{"formula": "rhombohedral NaBiTeS", "sg": "R3m", "xc": "r²SCAN+rVV10", "formation energy [eV/atom]": -0.75}
{"formula": "edgarbaileyite (Hg6Si2O7)", "xc": "r²SCAN", "formation energy [eV/atom]": -1.41}
{"formula": "orthorhombic LiGeO2F", "sg": "Pnma", "xc": "r²SCAN+rVV10", "formation energy [eV/atom]": -2.37}
{"formula": "Sc2ZrN3", "sg": "Immm", "xc": "r²SCAN", "formation energy [eV/atom]": -2.15}
{"formula": "tetragonal ZrPt5Al intermetallic", "sg": "P4/mmm", "xc": "r²SCAN", "formation energy [eV/atom]": -1.01}
{"formula": "tetragonal cesium molybdenum nitride CsMo4N5", "sg": "P4/mmm", "xc": "r²SCAN", "formation energy [eV/atom]": -0.22}
{"formula": "tetragonal barium thorium tin oxide BaThSnO", "sg": "P4/nmm", "xc": "r²SCAN+rVV10", "formation energy [eV/atom]": -1.88}
{"formula": "tetragonal sodium lanthanum sulfide NaLa5S8", "sg": "I-4", "xc": "r²SCAN+rVV10", "formation energy [eV/atom]": -2.44}
{"formula": "RbNdS2", "sg": "P63mc", "xc": "r²SCAN", "formation energy [eV/atom]": -2.09}
{"formula": "tetragonal sodium tantalum oxide Na3TaO4", "sg": "P4_122", "xc": "r²SCAN", "formation energy [eV/atom]": -2.52}
{"formula": "monoclinic CuMgBeAlS4", "sg": "Pc", "xc": "r²SCAN", "formation energy [eV/atom]": -1.18}
{"formula": "tetragonal AlSbO4", "sg": "I4_1md", "xc": "HSE06", "formation energy [eV/atom]": -2.15}
{"formula": "tetragonal platinum antimonide Pt8Sb", "sg": "I4/mmm", "xc": "r²SCAN", "formation energy [eV/atom]": -0.09}
{"formula": "W2PO8F", "sg": "C2", "xc": "HSE06+D3", "formation energy [eV/atom]": -2.17}
{"formula": "triclinic potassium bismuth gold chloride K24Bi7AuCl48", "sg": "P-1", "xc": "HSEsol", "formation energy [eV/atom]": -1.67}
{"formula": "trigonal silver indium aluminum oxide Ag2InAlO4", "sg": "P-3m1", "xc": "r²SCAN", "formation energy [eV/atom]": -1.62}
{"formula": "monoclinic Cu16Cd7PdSi8Te8S24", "sg": "Cm", "xc": "HSE06", "formation energy [eV/atom]": -0.52}
{"formula": "hexagonal PdXe35", "sg": "P-6m2", "xc": "rev-vdW-DF2", "formation energy [eV/atom]": -0.05}
{"formula": "CaGeOSe2", "sg": "P212121", "xc": "r²SCAN+rVV10", "formation energy [eV/atom]": -1.59}
{"formula": "monoclinic Li8Ba3Ca3Si4N12", "sg": "C2/m", "xc": "r²SCAN+rVV10", "formation energy [eV/atom]": -1.04}
{"formula": "cubic lithium copper germanide LiCu4Ge", "sg": "F-43m", "xc": "PBEsol", "formation energy [eV/atom]": -0.01}
{"formula": "ScTe2", "sg": "P-3m1", "xc": "vdW-DF-cx", "formation energy [eV/atom]": -0.92}
{"formula": "hexagonal MnPtAl intermetallic", "sg": "P6_3/mmc", "xc": "r²SCAN", "formation energy [eV/atom]": -0.83}
{"formula": "LaSc7Au8Ge8", "sg": "P3m1", "xc": "r²SCAN", "formation energy [eV/atom]": -0.78}
{"formula": "tetragonal Ta3NbHg intermetallic", "sg": "P4/nmm", "case": "non-spin-polarized", "xc": "r²SCAN", "formation energy [eV/atom]": 0.07}
{"formula": "rhombohedral CsLa7Al4Si4As2Te2", "sg": "R-3m", "xc": "r²SCAN+rVV10", "formation energy [eV/atom]": -1.12}
{"formula": "GaGeSi4Se", "sg": "P-3m1", "xc": "r²SCAN+rVV10", "formation energy [eV/atom]": -0.19}
{"formula": "K8Gd8O13N3H3", "sg": "R-3m", "xc": "r²SCAN", "formation energy [eV/atom]": -2.36}
{"formula": "cubic Pb3Sb3O11", "sg": "Pn-3", "xc": "r²SCAN", "formation energy [eV/atom]": -1.42}
{"formula": "monoclinic LiLa3Ta2O8F4", "sg": "C2/c", "xc": "r²SCAN", "formation energy [eV/atom]": -3.68}
{"formula": "rhombohedral strontium beryllium silicide Sr2BeSi", "sg": "R3m", "xc": "r²SCAN", "formation energy [eV/atom]": -0.27}
{"formula": "rhombohedral InGa2O4F", "sg": "R-3m", "xc": "r²SCAN+rVV10", "formation energy [eV/atom]": -2.17}